DFT results

Task: estimate the B2GP-PLYP-D3(BJ)//ωB97X-D3(BJ) result for the gas-phase DEA pathway of Co(CO)(NO)(PF₃) with Co(NO)(PF₃)⁻ as the ionic fragment and CO as the neutral fragment (remark: not checked against measurements).
Answer: thermodynamic threshold energy at 0 K 0.10 eV

Task: estimate the PBE0-D3(BJ)//ωB97X-D3(BJ) result for C$_2$H$_3$⁻ formation by dissociative electron capture in gaseous ZnH(vinyl) with loss of neutral ZnH (remark: not checked against measurements).
Answer: thermodynamic threshold energy at 0 K 2.79 eV

Q: What does B2GP-PLYP-D3(BJ)//ωB97X-D3(BJ) give for the gas-phase EI fragmentation CF$_2$ClBr + e⁻ → [CF$_2$Cl]⁺ + Br + 2e⁻ (remark: this method's mean absolute error is over its lab check's limit)?
A: The thermodynamic threshold energy at 0 K is 11.16 eV.

Q: What does B2GP-PLYP-D3(BJ)//ωB97X-D3(BJ) give for the gas-phase dissociative ionization e⁻ + GaMe2(CH2tBu) → GaMe(CH2tBu) + CH3⁺ + 2 e⁻ (remark: not checked against measurements)?
A: The thermodynamic threshold energy at 0 K is 12.92 eV.

Q: What does r²SCAN-D4//ωB97X-D3(BJ) give for the gas-phase reaction e + CoH(CO)$_2$ → CO⁺ + CoH(CO) + 2e (remark: not checked against measurements)?
A: The thermodynamic threshold energy at 0 K is 15.11 eV.

Task: estimate the r²SCAN-D4//ωB97X-D3(BJ) result for the gas-phase dissociative ionization e⁻ + GeEtCl → GeEt⁺ + Cl + 2 e⁻ (remark: not checked against measurements).
Answer: thermodynamic threshold energy at 0 K 11.09 eV

Q: What does r²SCAN-D4//ωB97X-D3(BJ) give for the gas-phase dissociative electron attachment e⁻ + BMe2(NEtMe) → BMe(NEtMe) + CH3⁻ (remark: not checked against measurements)?
A: The thermodynamic threshold energy at 0 K is 4.10 eV.

Task: estimate the PBE0-D3(BJ)//ωB97X-D3(BJ) result for the gas-phase dissociative electron attachment e⁻ + GaCl2(OCH2CF3) → GaCl2 + OCH2CF3⁻ (remark: not checked against measurements).
Answer: thermodynamic threshold energy at 0 K 1.21 eV